Simulation summary

r2SCAN run on amorphous InGaZnO4 (cooled at 3 K/ps), O atom (bonded to 1 In and 2 Zn; 2.58 Å from the defect) at interstitial H (charge -1; as H on metal; nearest metals Ga at 1.6 Å, Zn at 2.0 Å, Zn at 2.4 Å, Ga at 3.1 Å and Zn at 3.1 Å) (remark: not checked against measurements; a learned potential made the glass; usually not the lowest form at this charge; without the cell's charged background, about 0.2 eV higher per unit of positive charge; with the core hole its sign may differ) finished: initial-state O 1s core-level binding energy shift relative to the O average in the defect-free film = -0.89 eV, initial-state ΔBE(O 1s) vs. the same atom without the defect = 0.04 eV